Calculated properties

Q: What does DD-r²SCAN give for a nitrogen vacancy complexed with a boron-on-aluminum substitution (V_N–B_Al) in wurtzite aluminum nitride (total spin moment of 0 μB in the +1 charge state and 1 μB in the 0 charge state) (remark: such barriers missed their lab check, and real ones can be far lower)?
A: The height of the crossing point above the initial-state minimum in the configuration coordinate diagram, electron capture at q = +1 is 0.30 eV and the Marcus barrier height for electron trapping at the defect with charge +1 is 0.08 eV.

Q: What does DD-r²SCAN give for interstitial hydrogen complexed with a gallium-on-aluminum substitution (Hᵢ–Ga_Al) in alpha-aluminum oxide (R3̄c, rhombohedral) (N↑ − N↓ equivalent to 1 μB at q = -2 and 0 μB at q = -3, higher-lying local minimum at q = -3) (remark: the pair isn't bound at some charges; such barriers missed their lab check, and real ones can be far lower)?
A: The height of the crossing point above the initial-state minimum in the configuration coordinate diagram, electron capture at q = -2 is 0.08 eV and the Marcus barrier height for electron trapping at the defect with charge -2 is 0.08 eV.